Task: estimate the DFT (LDA) result for SrAl2Si2 (space group P-3m1).
Answer: density of states within about 0.2 eV of the Fermi level 0.152 states/eV per atom

Task: estimate the SevenNet-l3i5 (machine-learned potential) result for Mo2CGe (space group P-6m2).
Answer: bulk modulus 197 GPa